HISS predicts that a Mo vacancy near the interface of h-BN on monolayer MoS2 (3.1 Å into the monolayer MoS2 from interface 2, at a site bonded to 6 S) (remark: one site in one model; shallow levels aren't counted; the carrier is trapped on other atoms nearby; a broken-symmetry spin state) has a q_stable at EF = EV(monolayer MoS2) of 1 e and a stable defect charge at EC − EF = 0 in 1L MoS2 of -2 e.
r2SCAN+rVV10 gives V_S near the a-SiO2/1L-MoS2 interface (1.5 Å into the monolayer MoS2 from interface 1) (remark: one site in one model; shallow levels aren't counted; includes a wider rearrangement of the stack; a broken-symmetry spin state) a q_stable at EF = EV(monolayer MoS2) of 0.00 e and a stable defect charge at EC − EF = 0 in 1L MoS2 of -1 e.